Calculated properties

| crystal | system | theory | remark | result |
|---|---|---|---|---|
| amorphous-phase InGaZnO4 | O atom (neighbours Zn at 1.94 Å (which has 5 O), Ga at 2.00 Å (5 O), Zn at 2.05 Å (4 O), In at 2.11 Å (6 O); 2.43 Å from the defect) at interstitial H (charge -1; as H on metal; nearest metals Zn at 1.7 Å, Ga at 1.9 Å, In at 3.0 Å, In at 3.3 Å and Zn at 3.4 Å) | LAK ΔSCF on r2SCAN geometries | not checked against measurements; a learned potential made the glass; usually not the lowest form at this charge; without the cell's charged background, about 0.2 eV higher per unit of positive charge | oxygen 1s core-level binding energy minus its mean value in the film without defects -0.57 eV |
| bare NiAl(110) | C atom (bonded to 3 H and Si; one of 2 alike) of intact adsorbed SiMe2(NMe2)2, coverage 1.08 per nm² | RPBE ΔSCF on r2SCAN+rVV10 geometries | not checked against measurements; the hole is probably overscreened in this small cell | C 1s core-level shift relative to C bonded to 3 H and Si in gas-phase SiMe2(NMe2)2 after adding the work function of the adsorbate-free surface 0.08 eV |
| CH4 adsorption complex on OH-covered amorphous SiO2, with 4.1 OH groups/nm² | molecular adsorption, coverage 0.69 nm⁻² | r2SCAN+rVV10 | one small patch, and a learned potential made the glass; the surface is metastable, as it has a lower form | E_def(surface) 0.00 eV; deformation energy of the adsorbate 0.00 eV; interaction energy (E_int) of the distorted fragments, adsorbate and surface -0.23 eV; Ec^nl contribution to E_ads -0.11 eV; change in zero-point energy upon adsorption 0.04 eV; highest normal-mode wavenumber of the adsorbate in the harmonic approximation 3141 cm⁻¹ |
| cleavage of the Mo(CO)2–C2H4 bond in gas-phase Mo(C2H4)(CO)2 | - | PBE0-D3(BJ)//ωB97X-D3(BJ) | not checked against measurements; a ground state's spin is unsure | bond cleavage energy at 0 K 1.99 eV |